Computed values

[r2SCAN] Y2PdAg [No. 225]: density of electronic states g(E) within roughly 0.2 eV on either side of the Fermi level = 0.665 states/eV per atom, ⟨v_F⟩ = 5.733 10⁵ m/s
[LDA] copper dialuminide [No. 63]: density of electronic states g(E) within roughly 0.2 eV on either side of the Fermi level = 0.334 states/eV per atom
[HSE06] Ga2SbSe [No. 123]: density of electronic states g(E) within roughly 0.2 eV on either side of the Fermi level = 0.285 states/eV per atom, Hill shear modulus = 35.73 GPa, VRH Young's modulus = 90.72 GPa, C11 = 120.6 GPa, C12 = 60.46 GPa, C13 = 29.58 GPa
[r²SCAN-L] rhombohedral LaFeO3 [R-3c]: density of electronic states g(E) within roughly 0.2 eV on either side of the Fermi level = 0.478 states/eV per atom, spin polarization near the Fermi level = -48.79 %, maximum spin magnetic moment on a single atom = 3.443 μB [experiment: LaFeO3 (Pnma): ordered moment = 4.6 μB (for Fe)]
[AM05] Au2AgIn [No. 139]: density of electronic states g(E) within roughly 0.2 eV on either side of the Fermi level = 0.299 states/eV per atom, ⟨v_F⟩ = 12.53 10⁵ m/s
[r2SCAN] Sc2RuIn [No. 123], at 4.5 GPa: density of electronic states g(E) within roughly 0.2 eV on either side of the Fermi level = 0.311 states/eV per atom, ⟨v_F⟩ = 6.087 10⁵ m/s
[r²SCAN+SOC] Ir2Ni [No. 71]: density of electronic states g(E) within roughly 0.2 eV on either side of the Fermi level = 1.066 states/eV per atom, ⟨v_F⟩ = 3.529 10⁵ m/s
[HSE03] Ir2Cu2Ni [No. 12]: density of electronic states g(E) within roughly 0.2 eV on either side of the Fermi level = 0.516 states/eV per atom, spin polarization near the Fermi level = -0.59 %, maximum spin magnetic moment on a single atom = 1.132 μB
[HSE06] FeCo3Ga4 [No. 123] (remark: doubtful: the cell isn't fully relaxed): density of electronic states g(E) within roughly 0.2 eV on either side of the Fermi level = 0.310 states/eV per atom, spin polarization near the Fermi level = -28.82 %, maximum spin magnetic moment on a single atom = 3.115 μB
[HSE06] Zr6CuSi2 [P-62m]: density of electronic states g(E) within roughly 0.2 eV on either side of the Fermi level = 0.685 states/eV per atom
[BLYP] MgTiPtZn [No. 216]: density of electronic states g(E) within roughly 0.2 eV on either side of the Fermi level = 0.508 states/eV per atom, ⟨v_F⟩ = 2.980 10⁵ m/s
[r2SCAN] Zr5W [No. 12], lattice parameters set to Ta5W values: density of electronic states g(E) within roughly 0.2 eV on either side of the Fermi level = 1.130 states/eV per atom